Simulation summary

Q: What does PBEsol give for a sheet of PdTaNbTe6?
A: The work function is 4.6 eV.

Q: What does PET-OMat-S (machine-learned potential) give for ordered Sc0.5In0.25Al0.25N (Cm)?
A: The bulk modulus is 192 GPa.

Task: estimate the PBEsol result for the magnesium tin arsenide MgSnAs2 (R3m) (-3% uniaxial strain along [0001]).
Answer: energy relative to the unstrained cell 4.549 meV/atom and uniaxial stress, positive in tension -1.736 GPa

Q: What does MACE-MPA-0 (machine-learned potential) give for YSc2AlN4 (P4/mmm)?
A: The formation energy is -1.5 eV per atom.

Q: What does PBE give for In3AlGaN2Sb3 (Cm)?
A: The volume is 24 Å³ per atom.

Task: estimate the SCAN result for a 2D sheet of copper monobromide (CuBr) (on the lattice of CuI).
Answer: ionization potential 5.4 eV

Q: What does PBE give for the hafnium palladium hydride Hf2PdH2 (I4/mmm)?
A: The lattice constant a is 3.206 Å, the lattice constant c is 12.27 Å, the density is 12.26 g/cm³, the mean distance to the nearest neighbour is 2.234 Å, the shortest distance from Hf to its first shell of neighbours is 2.078 Å and the longest distance from Hf to its first shell of neighbours is 2.078 Å.

Task: estimate the PET-OMAD-S (machine-learned potential) result for ordered Ca0.5Sr0.5SnO3 (P4/mmm) (at 8 GPa).
Answer: lowest optical phonon at the zone centre (negative if imaginary) -220.3 cm⁻¹

Task: estimate the PET-MAD-S 1.6 (machine-learned potential) result for Zr4MgGeC2 (P-6m2).
Answer: volume 18 Å³ per atom

Task: estimate the SevenNet-0 (machine-learned potential) result for intermetallic LaZn5 (P6/mmm) (-0.8% biaxial strain in the (0001) plane).
Answer: energy relative to the unstrained cell 0.697 meV/atom and mean in-plane stress, positive in tension -0.759 GPa

Task: estimate the PBEsol+D3(BJ) result for the indium gallium aluminum phosphide In3Ga2AlP6 (Cm) (+2% uniaxial strain along [100]).
Answer: hole mass (harmonic mean over directions) 0.184 m_e

Q: What does PBE give for the lanthanum vanadium molybdenum nitride La2VMoN4 (P-6m2) (+1% biaxial strain in the (0001) plane)?
A: The volume is 13 Å³ per atom.

Task: estimate the PBEsol result for ordered PbS0.5Se0.25Te0.25 (R3m).
Answer: calculated band gap 0.5 eV

Q: What does PET-OMat-S (machine-learned potential) give for TaRu2 (Fd-3m)?
A: The volume is 16 Å³ per atom.

Q: What does GFN1-xTB (tight binding) give for ordered Si0.5Sn0.5 (I-4m2)?
A: The volume is 19 Å³ per atom.

Q: What does PBE give for the tantalum vanadium oxide Ta3VO10 (Amm2) (+3% shear strain between [001] and [100]) (remark: doubtful)?
A: The mean electron effective mass is 1.84 electron masses.